Computed values

1. hexagonal InPd$_{3}$(0001) slab in P6$_{3}$/mmc, 6.8 Å thick layer: r²SCAN electron work function 4.8 eV
2. rhombohedral Rh$_{6}$Ta$_{7}$(10$\bar{1}$1) slab in R$\bar{3}$m, 4.4 Å thick layer: r²SCAN electron work function 4.2 eV